crystal & symmetry & case & method & result \\
\hline
Y5NiPb3 & P63/mcm & neutral Ni vacancy, 36-atom cell & SG4 & density of states within about 0.4 eV of the Fermi energy 0.734 states/eV per atom \\
Ca3Ag2Zn & P4/mmm & Zr substituting for Ca (next to 4 Ag and 4 Zn), 1 in 12 & r2SCAN+D3(BJ)-ATM & density of states within about 0.4 eV of the Fermi energy 0.605 states/eV per atom \\
LaPSY & R3m, no. 160 & neutral vacant S site, 52-site supercell & rev-vdW-DF2 & density of states within about 0.4 eV of the Fermi energy 0.377 states/eV per atom \\
TiCuAl & Amm2 & neutral Cu-on-Ti antisite (next to 5 Al, 7 Cu and 4 Ti), 36-atom cell & LDA & density of states within about 0.4 eV of the Fermi energy 0.890 states/eV per atom; electron spin polarization in an energy window around EF -1.48 %; cell spin magnetic moment 5.748 μ_B; max. atomic spin moment ms 0.818 μ_B \\
BaRh2Zn2 & I4/mmm, no. 139 & Sr atom occupying a Ba lattice site, 1/5 substitution & GGA-PBEsol & density of states within about 0.4 eV of the Fermi energy 0.594 states/eV per atom \\
AuBNi3Y & P-31m, no. 162 & Ga atom occupying a B lattice site, 1/6 substitution & GGA-PBEsol & density of states within about 0.4 eV of the Fermi energy 0.476 states/eV per atom \\
C2N5Ti7 & R-3m, no. 166 & O atom occupying a N lattice site (site 2 of 3), 20% O doping & HISS & density of states within about 0.4 eV of the Fermi energy 0.312 states/eV per atom \\
Mn6BGe2 & P31m & - & r²SCAN & density of states within about 0.4 eV of the Fermi energy 0.479 states/eV per atom; electron spin polarization in an energy window around EF -34.38 %; max. atomic spin moment ms 3.402 μ_B \\
In2OSc6 & Fm-3m, no. 225 & neutral vacant Sc site, 36-site supercell & GGA-PBEsol & density of states within about 0.4 eV of the Fermi energy 0.977 states/eV per atom \\
ZrSiP2 & P1 & Te substituting for P (next to 1 Si), 1 in 14 & optB88-vdW & density of states within about 0.4 eV of the Fermi energy 0.228 states/eV per atom \\
PbTe3 & P4/nmm & Bi substituting for Pb, 1 in 8 & LDA & density of states within about 0.4 eV of the Fermi energy 0.448 states/eV per atom \\
Pd3Sb2 & Ibam & neutral Pd interstitial, 30-atom cell & GGA-PBEsol & density of states within about 0.4 eV of the Fermi energy 0.399 states/eV per atom \\